Crystal, Space group, Case, Method, Remark, Result
LiNbO3-type LiReO3, -, "(11-20) slab, 5.1-Å-thick slab", HSE06, doubtful: it includes the strain energy of another functional's geometry, surface energy 1.04 J/m2
bismuth sulfide (Bi2S3), R-3c, "(0001) slab, 12.4-Å-thick slab", PBEsol+D3(BJ), -, E_vac − E_VBM 4.82 eV